First-principles data

We ran HSE06 on hexagonal La2O2S (-1% axial strain in the [1-100] direction) and found that its theoretical bandgap is 4.1 eV.

When Ba3SiS4O (#160) (under 1.5 GPa pressure) is calculated with HSE06, the theoretical bandgap is 3.9 eV.